DFT results

According to optB88-vdW, NiPtAl2 (P4/mmm) (remark: without LO-TO splitting) has a highest phonon wavenumber at q = 0 (without LO–TO splitting) of 322 1/cm.